| formula | space group | case | method | remark | substitution energy E_sub [eV] |
|---|---|---|---|---|---|
| B2 Fe3 | P4/mbm, #127 | substitutional Ni on the Fe site (4-fold site), 1 of 24 replaced | PET-OMat-S (machine-learned potential) | - | -0.04 |
| Bi2 Ru1 Zr6 | P31m, #157 | substitutional Nb on the Zr site (14-fold site), 1 of 18 replaced | r2SCAN meta-GGA | - | 0.58 |
| As2 Cd1 | I4₁22, #98 | substitutional Na on the Cd site, 1 of 8 replaced | rSCAN | doubtful: it includes the strain energy of another functional's geometry | 0.10 |
| Al6 Ru1 | Cmcm, #63 | substitutional Hg on the Al site (site 3 of 3), 1 of 24 replaced | OFR2 | doubtful: it includes the strain energy of another functional's geometry | 0.91 |
| Cu1 Sb3 Zr5 | P6₃/mcm, #193 | substitutional Li on the Cu site, 1 of 4 replaced | HSE06 hybrid DFT | - | 0.93 |
| Cl5 Rb1 Sn2 | Fmmm, #69 | substitutional Au on the Sn site, 1 of 8 replaced | PET-OMat-S+D3(BJ) (machine-learned potential) | - | 2.34 |
| P2 Sb1 Sn4 | R3̄m, #166 | substitutional In on the Sn site (6-fold site), 1 of 16 replaced | PET-MAD-S 1.6 (machine-learned potential) | - | -0.24 |
| Mg1 N1 Zr3 | Pm3̄m, #221 | substitutional Hf on the Zr site, 1 of 24 replaced | HSE06 hybrid DFT | - | 0.19 |
| Pb3 Zr5 | P6₃/mcm, #193 | substitutional Hf on the Zr site (8-fold site), 1 of 20 replaced | PET-MAD-S 1.6 (machine-learned potential) | - | 0.38 |
| Nb3S4 | P-3m1 | Zr substituting for Nb (site 1 of 2), 1 in 12 | BEEF-vdW | - | -1.29 |
| kawazulite (Bi₂Te₂Se) | - | substitutional Zr on the Bi site, 1 of 14 replaced | PET-OMat-S+D3(BJ) (machine-learned potential) | - | -1.52 |
| Ca2IrCuN | P4/mmm | Ru substituting for Ir, 1 in 6 | DFT (PBEsol) | - | 0.59 |
| L12 Pt₃Ag | Pm3̄m, #221 | substitutional Sc on the Ag site, 1 of 8 replaced | DFT (PBEsol) | - | -4.28 |
| tetragonal SrTiO₃ | - | substitutional K on the Ti site, 1 of 8 replaced | MACE-MPA-0 (machine-learned potential) | - | 12.22 |
| SrZnBiF | P4/nmm | Ge substituting for Bi, 1 in 8 | DFT (PBEsol) | - | -0.15 |
| 15R-SiC | R3m, #160 | substitutional Ge on the Si site (site 5 of 5), 1 of 35 replaced | BEEF-vdW | doubtful: it includes the strain energy of another functional's geometry | 1.42 |